Simulation summary

formula  system  theory  remark  result
the aqueous cleavage of the Si-N bond of Si(NH2)2(OH)-NHSiH3 (a cluster model of silicon nitride) by F⁻  6 further explicit waters, etchant at 1 mol/L, associative path  r2SCAN-D4/SMD//B3LYP-D4  this method missed its lab check; the change with temperature is unreliable; ωB97M-V's Si-N barriers are far below those from measured etch rates  log10 of the Eyring rate per bond in s⁻¹ (80 °C, 1 mol/L of etchant) 5.4
the aqueous cleavage of the Si-N bond of Si(CH3)(OH)2-NHSiH3 (a cluster model of SiCN) by F⁻ with NH4⁺  3 further explicit waters, etchant at 1 mol/L, its parts already together, associative path  r2SCAN-D4/SMD//B3LYP-D4  this method missed its lab check; the change with temperature is unreliable; ωB97M-V's Si-N barriers are far below those from measured etch rates  log10 of the Eyring rate per bond in s⁻¹ (80 °C, 1 mol/L of preassociated etchant) 3.0